Relaxed structures from a DFT study of these cases:
- a Ge dangling bond (backed by three Ge) with added F near the interface of nitrided GeO2 on Ge(001)
- a Ge dangling bond (backed by three Ge) near the interface of nitrided GeO2 on Ge(001)

They can include metastable forms and reference structures, such as a clean host or a free molecule. Learned potentials proposed many of the starting structures, and made any amorphous part.

A periodic cell (FGe125H3N8O56), relaxed in r2SCAN:
193
Lattice="11.3532 0 0 0 11.3532 0 0.4159 -0.037 28.0251" pbc="T T T"
O 11.352 6.425 0.072
O 5.456 0.16 0.17
O 5.68 5.465 0.181
Ge 10.67 10.901 0.546
Ge 6.996 6.546 0.742
Ge 4.55 10.071 0.709
Ge 1.332 1.016 0.828
Ge 4.474 4.397 0.936
Ge 1.394 7.123 0.901
Ge 9.582 3.57 1.011
Ge 7.74 1.906 1.151
Ge 5.906 8.452 2.007
Ge 0.201 2.739 2.173
Ge 8.64 5.501 2.233
Ge 2.984 11.232 2.227
Ge 2.902 5.691 2.32
Ge 8.827 11.292 2.27
Ge 5.808 2.821 2.363
Ge 0.146 8.601 2.386
Ge 7.314 9.82 3.545
Ge 4.382 1.333 3.649
Ge 1.542 4.181 3.648
Ge 10.056 7.035 3.602
Ge 4.428 7.148 3.583
Ge 10.171 1.378 3.737
Ge 7.213 4.244 3.784
Ge 1.609 9.917 3.785
Ge 5.875 11.266 5.013
Ge 2.977 2.772 5.092
Ge 8.69 2.798 5.122
Ge 0.143 5.611 5.074
Ge 5.796 5.718 5.111
Ge 8.667 8.443 5.077
Ge 3.056 8.465 5.138
Ge 0.198 11.345 5.189
Ge 7.268 1.342 6.478
Ge 4.391 4.234 6.483
Ge 10.085 4.23 6.538
Ge 1.59 7.023 6.487
Ge 7.233 7.094 6.541
Ge 4.464 9.908 6.522
Ge 10.1 9.878 6.504
Ge 1.589 1.407 6.588
Ge 5.837 2.794 7.878
Ge 8.669 5.665 7.93
Ge 0.179 8.459 7.909
Ge 3.031 11.317 7.943
Ge 8.683 11.307 7.936
Ge 0.155 2.826 7.982
Ge 2.995 5.624 7.958
Ge 5.841 8.498 7.989
Ge 4.431 1.395 9.334
Ge 7.235 4.237 9.304
Ge 10.106 7.072 9.341
Ge 1.609 9.866 9.338
Ge 10.077 1.394 9.388
Ge 1.578 4.228 9.395
Ge 4.408 7.06 9.393
Ge 7.276 9.918 9.378
Ge 0.183 11.28 10.743
Ge 5.846 -0.005 10.761
Ge 3.015 2.785 10.775
Ge 8.629 2.868 10.767
Ge 5.851 5.624 10.784
Ge 0.166 5.679 10.779
Ge 2.998 8.481 10.839
Ge 8.697 8.486 10.769
Ge 1.613 1.318 12.163
Ge 7.183 1.469 12.176
Ge 4.428 4.195 12.198
Ge 10.054 4.313 12.175
Ge 7.287 7.066 12.187
Ge 4.477 9.923 12.212
Ge 10.124 9.88 12.189
Ge 1.56 7.05 12.262
Ge 11.466 2.777 13.423
Ge 8.665 0.043 13.45
Ge 3.02 5.582 13.613
Ge 5.901 8.479 13.624
Ge 5.764 2.8 13.728
Ge 8.694 5.751 13.703
Ge 11.47 8.452 13.708
Ge 3.077 11.325 13.659
Ge 10.04 1.443 14.869
Ge 1.501 4.09 14.868
Ge 7.338 10.027 14.928
Ge 7.281 4.24 15.021
Ge 4.452 7.039 14.997
Ge 1.639 9.884 15.008
Ge 4.366 1.369 15.269
Ge 9.978 7.211 15.317
Ge 11.556 0.084 16.176
Ge 0.327 5.695 16.257
Ge 8.722 2.847 16.358
Ge 6.014 5.801 16.414
Ge 2.762 8.131 16.364
Ge 2.504 2.556 16.529
O 1.699 6.749 16.549
Ge 9.031 9.281 16.546
Ge 5.955 11.268 16.521
O 7.181 7.078 16.9
N 1.198 1.34 17.206
H 9.667 3.681 17.215
N 10.451 10.31 17.201
O 4.929 10.143 17.448
Ge 7.229 1.583 17.797
O 11.533 4.772 17.79
O 5.699 2.494 18.014
N 2.961 3.656 17.995
O 5.394 5.28 17.987
O 3.178 8.198 18.073
N 8.048 9.409 18.144
Ge 7.3 7.787 18.522
Ge 4.696 3.794 18.6
Ge 4.528 9.029 18.75
Ge 11.103 9.615 18.804
O 1.376 10.259 18.794
Ge 1.524 0.659 18.861
Ge 1.556 4.482 18.864
O 11.214 7.874 18.874
O 5.731 7.873 19.24
O 3.189 0.977 19.264
N 8.195 1.132 19.337
O 8.388 6.821 19.44
Ge 8.423 10.624 19.537
O 1.875 6.01 19.638
O 8.517 4.015 19.789
O 10.033 10.18 20.079
O 0.392 0.941 20.154
O 1.008 3.539 20.21
Ge 0.47 6.894 20.215
O 4.829 3.815 20.344
O 4.11 9.742 20.27
Ge 8.85 5.577 20.546
Ge 3.895 0.058 20.588
Ge 8.441 2.458 20.642
O 7.224 10.157 20.695
O 5.391 0.91 20.802
O 10.563 5.811 20.801
Ge 11.618 2.332 21.194
Ge 5.39 2.55 21.427
O 1.051 7.931 21.468
O 9.918 2.427 21.601
O 7.1 2.682 21.792
O 2.865 0.155 21.976
O 7.954 5.649 22.051
Ge 7.379 9.958 22.429
O 8.255 8.431 22.506
O 1.207 2.3 22.679
O 4.206 2.61 22.733
O 5.706 7.343 22.907
Ge 2.781 1.587 22.982
Ge 7.425 7.003 23.028
H 6.004 10.006 23.048
Ge 1.457 7.579 23.14
O 8.451 11.186 23.089
O 1.564 5.784 23.299
O 3.088 8.177 23.45
O 11.622 8.499 24
Ge 4.469 7.356 24.139
O 4.15 5.678 24.532
O 2.963 0.954 24.589
Ge 2.463 5.234 24.735
O 7.662 6.809 24.725
Ge 8.691 11.298 24.831
O 9.381 1.544 25.075
H 7.194 4.051 25.109
O 2.591 3.534 25.196
O 0.451 10.959 25.233
O 9.424 9.813 25.395
N 8.127 4.166 25.482
O 7.021 11.287 25.494
O 10.362 5.863 25.574
O 4.92 8.173 25.642
Ge 11.133 9.307 25.605
Ge 2.02 0.051 25.77
Ge 8.634 5.853 25.802
O 1.794 6.327 25.909
O 5.077 1.973 26.046
O 2.659 9.801 26.079
Ge 8.906 2.747 26.269
Ge 3.462 2.594 26.443
Ge 11.524 6.937 26.369
Ge 6.357 0.977 26.731
Ge 3.909 8.89 26.885
N 2.345 1.27 27.11
O 10.16 3.526 27.253
O 8.374 6.744 27.317
N 7.695 1.979 27.41
F 10.277 0.707 27.515
O 11.278 9.491 27.523
O 3.75 3.73 27.767
O 3.138 7.687 27.935

A periodic cell (FGe125H3N8O56, charge -2), relaxed in r2SCAN:
193
Lattice="11.3532 0 0 0 11.3532 0 0.4159 -0.037 28.0251" pbc="T T T"
O 5.637 5.391 0.136
O 5.481 0.019 0.151
O 0.142 6.138 0.178
Ge 1.215 0.944 0.839
Ge 6.909 6.487 0.781
Ge 4.499 10.013 0.79
Ge 9.545 3.532 1.042
Ge 4.452 4.339 0.974
Ge 1.506 7.007 1.016
Ge 10.644 10.61 0.98
Ge 7.696 1.89 1.19
Ge 5.877 8.409 2.053
Ge 0.164 2.717 2.201
Ge 8.599 5.486 2.232
Ge 0.128 8.602 2.205
Ge 2.942 11.251 2.239
Ge 8.748 0.017 2.329
Ge 5.79 2.797 2.362
Ge 2.948 5.613 2.383
Ge 10.041 7.045 3.547
Ge 7.28 9.818 3.57
Ge 4.361 1.316 3.67
Ge 1.525 4.14 3.688
Ge 4.423 7.119 3.652
Ge 1.565 9.876 3.747
Ge 10.135 1.398 3.804
Ge 7.19 4.226 3.805
Ge 0.115 5.634 5.021
Ge 8.674 8.446 5.039
Ge 5.85 11.253 5.016
Ge 2.967 2.753 5.101
Ge 5.803 5.701 5.139
Ge 3.005 8.47 5.127
Ge 8.661 2.806 5.165
Ge 0.178 11.31 5.174
Ge 7.238 1.325 6.501
Ge 4.38 4.215 6.503
Ge 10.084 4.252 6.533
Ge 1.562 7.005 6.489
Ge 7.252 7.098 6.536
Ge 4.436 9.898 6.521
Ge 10.081 9.859 6.512
Ge 1.578 1.376 6.582
Ge 5.837 2.797 7.882
Ge 2.991 5.633 7.941
Ge 8.678 5.677 7.932
Ge 0.183 8.461 7.897
Ge 3.019 11.306 7.945
Ge 8.69 11.315 7.92
Ge 0.144 2.82 7.954
Ge 5.835 8.495 7.967
Ge 4.43 1.39 9.338
Ge 7.243 4.24 9.302
Ge 10.117 7.082 9.35
Ge 1.606 9.858 9.346
Ge 10.079 1.392 9.384
Ge 1.577 4.222 9.377
Ge 4.407 7.057 9.387
Ge 7.275 9.921 9.362
Ge 0.194 11.288 10.735
Ge 5.855 -0.004 10.758
Ge 3.015 2.79 10.768
Ge 8.654 2.887 10.751
Ge 5.868 5.64 10.768
Ge 0.184 5.682 10.773
Ge 3.02 8.491 10.83
Ge 8.7 8.499 10.764
Ge 1.621 1.318 12.17
Ge 7.207 1.483 12.16
Ge 4.445 4.209 12.181
Ge 10.066 4.318 12.177
Ge 7.3 7.07 12.189
Ge 4.486 9.923 12.223
Ge 10.134 9.894 12.189
Ge 1.58 7.063 12.26
Ge 8.68 0.065 13.449
Ge 11.493 2.798 13.417
Ge 3.052 5.599 13.603
Ge 5.934 8.497 13.616
Ge 3.106 -0.007 13.655
Ge 5.79 2.817 13.7
Ge 8.739 5.787 13.691
Ge 11.477 8.457 13.698
Ge 10.066 1.468 14.868
Ge 1.537 4.105 14.865
Ge 7.385 10.021 14.937
Ge 7.308 4.265 14.984
Ge 4.489 7.053 15
Ge 1.649 9.897 14.991
Ge 4.41 1.386 15.254
Ge 10.003 7.225 15.345
Ge 0.244 0.123 16.17
Ge 8.751 2.896 16.342
Ge 0.367 5.703 16.258
Ge 2.776 8.141 16.338
Ge 6.059 5.807 16.41
Ge 2.566 2.584 16.513
Ge 9.124 9.324 16.541
Ge 6.016 11.307 16.49
O 1.741 6.747 16.61
O 7.269 7.042 16.92
N 1.266 1.36 17.198
H 9.68 3.74 17.206
N 10.493 10.406 17.261
O 4.976 10.288 17.531
Ge 7.275 1.618 17.782
O 11.568 4.78 17.812
N 2.997 3.663 18.016
O 5.461 5.26 17.996
O 3.196 8.285 18.048
O 5.729 2.46 18.132
N 8.111 9.433 18.13
Ge 7.347 7.822 18.502
Ge 4.73 3.799 18.617
Ge 4.565 9.078 18.722
Ge 11.134 9.685 18.84
Ge 1.562 0.705 18.856
Ge 1.598 4.497 18.869
O 11.234 7.937 18.888
O 1.416 10.303 18.901
O 5.752 7.891 19.172
O 3.21 1.034 19.322
N 8.224 1.161 19.348
O 8.388 6.908 19.531
Ge 8.449 10.653 19.511
O 1.915 6.048 19.612
O 8.533 4.059 19.81
O 0.374 1.046 20.093
O 10.041 10.209 20.122
Ge 0.5 6.913 20.175
O 1.075 3.638 20.298
O 4.145 9.739 20.275
O 4.816 3.827 20.374
Ge 3.911 0.051 20.595
Ge 8.459 2.486 20.645
Ge 8.872 5.617 20.562
O 7.192 10.134 20.597
O 10.591 5.853 20.802
O 5.407 0.891 20.878
Ge 11.642 2.388 21.193
Ge 5.394 2.554 21.436
O 1.111 7.896 21.471
O 9.94 2.484 21.614
O 7.106 2.722 21.787
O 2.863 0.126 21.975
O 8.014 5.694 22.094
Ge 7.255 10.001 22.332
O 8.18 8.512 22.525
O 1.212 2.264 22.693
O 4.202 2.597 22.749
H 5.867 10.014 22.923
Ge 2.79 1.551 22.991
O 5.703 7.313 22.964
O 8.264 11.309 22.964
Ge 7.439 7.039 23.053
Ge 1.492 7.427 23.105
O 1.645 5.645 23.239
O 3.056 8.106 23.52
O 11.529 8.191 23.971
Ge 4.474 7.326 24.204
O 2.99 0.864 24.578
O 4.184 5.634 24.577
Ge 8.582 -0.008 24.695
Ge 2.515 5.123 24.706
O 7.739 6.841 24.74
O 9.378 9.811 25.012
O 9.39 1.497 25.086
O 0.5 10.906 25.058
O 2.606 3.446 25.196
Ge 11.051 9.347 25.21
H 7.135 4.043 25.278
O 6.961 11.266 25.424
N 8.109 4.15 25.536
O 10.342 5.84 25.666
O 4.905 8.187 25.67
Ge 2.031 -0.011 25.761
O 1.784 6.258 25.807
Ge 8.598 5.846 25.873
O 5.039 1.901 26.129
O 2.605 9.745 26.146
Ge 8.883 2.699 26.292
Ge 3.423 2.526 26.517
Ge 11.607 6.624 26.558
O 11.319 8.363 26.651
Ge 6.345 0.891 26.754
Ge 3.873 8.831 26.96
N 2.233 1.222 27.094
O 10.206 3.342 27.265
N 7.729 1.839 27.398
O 8.314 6.737 27.358
F 10.322 10.649 27.385
O 3.68 3.688 27.802
O 3.092 7.507 27.816

A periodic cell (FGe125H3N8O56, charge -1, net moment 1 μB), relaxed in r2SCAN:
193
Lattice="11.3532 0 0 0 11.3532 0 0.4159 -0.037 28.0251" pbc="T T T"
O 0.035 6.727 0.009
O 5.685 5.44 0.146
O 5.516 0.131 0.183
Ge 11.26 10.525 0.646
Ge 4.553 10.077 0.734
Ge 4.444 4.338 0.828
Ge 6.945 6.554 0.752
Ge 1.355 1.147 0.932
Ge 1.529 7.219 0.877
Ge 9.55 3.549 1.048
Ge 7.712 1.883 1.164
Ge 5.879 8.462 2.053
Ge 8.621 5.53 2.213
Ge 2.911 5.656 2.219
Ge 0.147 2.776 2.265
Ge 5.8 2.851 2.324
Ge 0.211 8.7 2.309
Ge 3.019 11.291 2.267
Ge 8.737 11.33 2.309
Ge 10.059 7.104 3.536
Ge 4.402 7.113 3.574
Ge 7.265 9.861 3.593
Ge 4.417 1.371 3.68
Ge 1.55 4.229 3.654
Ge 10.134 1.361 3.772
Ge 7.213 4.257 3.775
Ge 1.646 9.951 3.81
Ge 0.131 5.685 5.026
Ge 2.974 2.803 5.084
Ge 8.672 2.817 5.134
Ge 5.796 5.724 5.099
Ge 3.05 8.472 5.124
Ge 8.669 8.481 5.053
Ge 5.847 11.286 5.065
Ge 0.198 -0.002 5.196
Ge 7.264 1.356 6.504
Ge 4.396 4.245 6.492
Ge 10.091 4.274 6.51
Ge 1.584 7.044 6.491
Ge 7.242 7.111 6.521
Ge 4.442 9.908 6.541
Ge 10.101 9.887 6.516
Ge 1.589 1.428 6.583
Ge 5.829 2.804 7.89
Ge 2.988 5.639 7.947
Ge 8.668 5.684 7.919
Ge 0.176 8.468 7.915
Ge 3.009 11.324 7.947
Ge 8.687 11.318 7.943
Ge 0.149 2.857 7.962
Ge 5.845 8.508 7.979
Ge 4.425 1.394 9.341
Ge 7.242 4.247 9.302
Ge 10.103 7.081 9.347
Ge 10.084 1.413 9.383
Ge 1.579 4.237 9.392
Ge 4.41 7.065 9.387
Ge 1.597 9.875 9.351
Ge 7.277 9.923 9.381
Ge 0.175 11.292 10.748
Ge 5.844 -0.005 10.764
Ge 3.009 2.788 10.775
Ge 8.63 2.874 10.765
Ge 5.851 5.63 10.777
Ge 0.163 5.682 10.779
Ge 2.999 8.482 10.834
Ge 8.695 8.492 10.776
Ge 1.611 1.32 12.17
Ge 7.188 1.47 12.18
Ge 4.433 4.197 12.195
Ge 10.055 4.313 12.182
Ge 7.284 7.066 12.191
Ge 4.477 9.917 12.217
Ge 10.118 9.891 12.199
Ge 1.559 7.051 12.263
Ge 11.464 2.775 13.43
Ge 8.659 0.047 13.471
Ge 3.026 5.58 13.608
Ge 5.898 8.472 13.629
Ge 5.764 2.799 13.727
Ge 8.687 5.747 13.707
Ge 11.472 8.458 13.705
Ge 3.076 11.317 13.659
Ge 10.046 1.444 14.891
Ge 1.523 4.072 14.868
Ge 7.33 10.016 14.943
Ge 7.275 4.235 15.035
Ge 4.452 7.03 15.007
Ge 1.642 9.88 15.021
Ge 4.378 1.348 15.269
Ge 9.987 7.203 15.308
Ge 11.56 0.075 16.193
Ge 0.35 5.697 16.225
Ge 8.72 2.849 16.376
Ge 5.992 5.778 16.437
Ge 2.776 8.132 16.381
Ge 2.516 2.51 16.532
Ge 9.027 9.257 16.542
Ge 5.959 11.26 16.549
O 1.717 6.745 16.565
O 7.148 7.063 16.924
N 1.214 1.308 17.246
H 9.656 3.692 17.233
N 10.44 10.301 17.202
O 4.914 10.202 17.536
O 11.521 4.764 17.744
Ge 7.238 1.575 17.818
N 2.952 3.579 18.018
O 5.364 5.246 18.009
O 5.703 2.464 18.076
O 3.194 8.2 18.092
N 8.046 9.391 18.143
Ge 7.287 7.778 18.539
Ge 4.68 3.759 18.638
Ge 1.515 4.393 18.828
O 11.24 7.846 18.812
Ge 4.516 9.053 18.806
Ge 11.105 9.589 18.784
O 1.38 10.227 18.78
Ge 1.532 0.625 18.907
O 5.727 7.892 19.276
O 3.16 0.966 19.418
N 8.206 1.117 19.358
O 8.377 6.792 19.437
Ge 8.429 10.605 19.534
O 1.9 5.904 19.593
O 8.592 4.001 19.832
O 0.762 3.475 20.085
Ge 0.539 6.87 20.13
O 10.033 10.124 20.072
O 0.429 0.838 20.242
O 4.065 9.726 20.34
O 4.783 3.773 20.384
Ge 8.903 5.582 20.555
Ge 3.864 0.032 20.739
Ge 8.454 2.44 20.675
O 7.212 10.127 20.673
O 10.604 5.888 20.82
O 5.378 0.873 20.904
Ge 11.616 2.271 21.218
O 1.298 7.896 21.297
Ge 5.373 2.53 21.487
O 9.916 2.337 21.653
O 7.094 2.699 21.794
O 8.032 5.665 22.071
O 2.921 0.114 22.193
Ge 7.338 9.976 22.413
O 8.258 8.476 22.536
O 1.262 2.342 22.65
O 4.219 2.604 22.815
O 5.746 7.303 22.897
Ge 7.47 7.013 23.035
Ge 1.582 7.491 22.977
H 5.961 9.997 23.028
O 8.374 11.26 23.04
Ge 2.783 1.593 23.143
O 1.648 5.717 23.185
O 3.14 8.139 23.471
O 11.558 8.314 23.665
Ge 4.537 7.318 24.162
O 4.173 5.641 24.51
Ge 2.476 5.246 24.694
O 7.704 6.796 24.728
O 2.832 1.144 24.818
Ge 8.697 11.299 24.776
O 0.716 10.768 24.966
Ge 11.197 9.242 25.143
O 9.512 9.784 25.122
O 9.494 1.464 25.16
O 2.489 3.593 25.213
H 7.282 4.055 25.166
N 8.231 4.166 25.503
O 7.075 11.227 25.504
O 10.391 5.983 25.632
O 1.797 6.487 25.734
O 5.076 8.025 25.678
O 3.401 10.073 25.715
Ge 8.663 5.88 25.847
O 5.092 1.902 26.021
Ge 2.049 11.152 26.062
Ge 3.393 2.455 26.305
Ge 8.954 2.714 26.293
Ge 11.586 7.08 26.313
Ge 6.368 0.935 26.722
Ge 4.057 8.897 26.831
N 2.302 1.253 27.198
O 10.254 3.375 27.295
O 8.355 6.777 27.339
N 7.738 1.917 27.391
O 1.405 9.937 27.377
O 3.779 3.66 27.627
F 10.182 10.65 27.721
O 3.221 7.64 27.777

A periodic cell (FGe125H3N8O56), relaxed in r2SCAN:
193
Lattice="11.3532 0 0 0 11.3532 0 0.4159 -0.037 28.0251" pbc="T T T"
O 5.686 5.427 0.111
O 11.326 6.567 0.077
O 5.603 0.079 0.175
Ge 6.962 6.529 0.715
Ge 4.591 10.065 0.726
Ge 11.331 10.441 0.729
Ge 4.449 4.346 0.828
F 9.432 10.768 0.808
Ge 1.401 1.107 0.88
Ge 1.438 7.131 0.92
Ge 9.579 3.595 1.029
Ge 7.642 2.055 1.14
Ge 5.875 8.413 2.018
Ge 0.166 2.743 2.214
Ge 8.631 5.545 2.211
Ge 2.934 5.657 2.199
Ge 3.071 11.292 2.246
Ge 8.509 0.163 2.386
Ge 5.769 2.921 2.363
Ge 0.24 8.621 2.386
Ge 1.56 4.211 3.618
Ge 4.415 7.099 3.578
Ge 10.037 7.088 3.576
Ge 7.242 9.787 3.579
Ge 10.187 1.345 3.748
Ge 4.431 1.375 3.682
Ge 7.236 4.281 3.79
Ge 1.695 9.947 3.801
Ge 0.146 5.663 5.013
Ge 5.869 11.282 5.05
Ge 2.982 2.804 5.075
Ge 8.685 2.794 5.111
Ge 5.809 5.724 5.113
Ge 3.077 8.466 5.126
Ge 8.675 8.474 5.078
Ge 0.228 11.323 5.187
Ge 7.279 1.349 6.5
Ge 4.402 4.241 6.49
Ge 10.109 4.252 6.494
Ge 1.596 7.035 6.478
Ge 7.24 7.113 6.538
Ge 4.467 9.899 6.537
Ge 10.113 9.888 6.518
Ge 1.597 1.427 6.573
Ge 5.839 2.801 7.88
Ge 2.999 5.638 7.943
Ge 8.682 5.67 7.903
Ge 0.189 8.459 7.905
Ge 3.027 11.323 7.931
Ge 8.702 11.319 7.943
Ge 0.161 2.849 7.96
Ge 5.856 8.51 7.995
Ge 4.437 1.391 9.332
Ge 7.253 4.243 9.293
Ge 10.116 7.071 9.334
Ge 1.613 9.871 9.337
Ge 10.096 1.413 9.383
Ge 1.591 4.236 9.387
Ge 4.415 7.064 9.388
Ge 7.294 9.925 9.384
Ge 0.191 11.29 10.737
Ge 5.856 -0.002 10.76
Ge 3.022 2.788 10.766
Ge 8.64 2.874 10.761
Ge 5.863 5.628 10.77
Ge 0.174 5.679 10.772
Ge 3.007 8.484 10.832
Ge 8.712 8.486 10.766
Ge 1.623 1.321 12.161
Ge 7.196 1.473 12.178
Ge 4.445 4.196 12.189
Ge 10.065 4.313 12.176
Ge 7.296 7.066 12.181
Ge 4.488 9.921 12.21
Ge 10.134 9.89 12.187
Ge 1.567 7.053 12.257
Ge 11.475 2.775 13.423
Ge 8.671 0.046 13.457
Ge 3.035 5.581 13.598
Ge 5.912 8.476 13.618
Ge 5.775 2.803 13.728
Ge 8.698 5.749 13.698
Ge 11.485 8.464 13.699
Ge 3.088 11.325 13.652
Ge 10.055 1.442 14.88
Ge 1.526 4.081 14.861
Ge 7.337 10.025 14.934
Ge 7.289 4.241 15.032
Ge 4.463 7.034 14.989
Ge 1.657 9.887 15.014
Ge 4.378 1.359 15.269
Ge 9.989 7.216 15.294
Ge 11.568 0.076 16.184
Ge 0.356 5.72 16.205
Ge 8.733 2.847 16.367
Ge 6.002 5.789 16.423
Ge 2.796 8.141 16.369
Ge 2.512 2.525 16.534
O 1.727 6.762 16.541
Ge 9.031 9.265 16.537
Ge 5.958 11.262 16.539
O 7.143 7.089 16.907
N 1.209 1.317 17.238
H 9.675 3.681 17.228
N 10.456 10.291 17.189
O 4.928 10.174 17.505
O 11.525 4.809 17.729
Ge 7.238 1.581 17.802
O 5.709 2.49 18.039
N 2.95 3.603 18.017
O 5.364 5.269 17.993
O 3.218 8.176 18.082
N 8.056 9.398 18.143
Ge 7.298 7.783 18.529
Ge 4.686 3.778 18.621
O 1.399 10.222 18.746
Ge 1.504 4.416 18.82
O 11.244 7.84 18.835
Ge 4.531 9.042 18.794
Ge 11.124 9.583 18.774
Ge 1.548 0.62 18.889
N 8.216 1.122 19.336
O 5.751 7.902 19.293
O 3.192 0.962 19.352
O 8.393 6.782 19.404
Ge 8.452 10.614 19.526
O 1.867 5.892 19.664
O 8.576 4.002 19.825
O 0.67 3.436 19.978
O 10.061 10.145 20.057
Ge 0.498 6.865 20.176
O 0.502 0.805 20.274
O 4.081 9.733 20.32
O 4.817 3.788 20.367
Ge 8.866 5.582 20.554
Ge 3.892 0.047 20.685
Ge 8.469 2.436 20.656
O 7.272 10.159 20.711
O 5.402 0.89 20.853
O 10.562 5.881 20.861
Ge 11.623 2.269 21.185
O 1.21 7.9 21.368
Ge 5.407 2.538 21.458
O 9.928 2.313 21.634
O 7.123 2.675 21.798
O 7.933 5.669 22.038
O 2.945 0.146 22.135
Ge 7.423 9.981 22.443
O 1.299 2.413 22.596
O 8.28 8.446 22.556
O 4.26 2.616 22.795
O 5.718 7.398 22.944
Ge 7.431 7.014 23.037
Ge 1.507 7.492 23.042
Ge 2.805 1.63 23.064
H 6.056 10.071 23.072
O 8.545 11.178 23.098
O 1.61 5.718 23.253
O 3.069 8.147 23.528
O 11.498 8.221 23.838
Ge 4.483 7.335 24.178
O 4.177 5.642 24.491
O 2.846 1.151 24.74
Ge 2.486 5.23 24.719
O 7.676 6.765 24.726
O 0.757 10.734 24.661
Ge 8.777 11.268 24.835
H 7.31 4.029 25.107
O 9.577 1.436 25.219
O 2.549 3.564 25.194
Ge 11.269 9.274 25.3
O 9.578 9.822 25.424
N 8.251 4.148 25.462
O 7.114 11.243 25.48
O 10.415 5.927 25.627
O 4.946 8.012 25.745
Ge 8.688 5.861 25.807
O 3.199 10.091 25.815
Ge 1.924 11.3 25.847
O 1.837 6.344 25.897
O 5.082 1.839 26.03
Ge 3.412 2.449 26.307
Ge 8.979 2.719 26.272
Ge 11.602 7.012 26.36
Ge 6.397 0.915 26.712
Ge 3.969 8.954 26.86
O 0.644 10.207 27.041
N 2.234 1.263 27.125
O 10.266 3.387 27.287
O 8.378 6.744 27.316
N 7.748 1.929 27.368
O 3.786 3.599 27.666
O 2.755 8.096 27.816
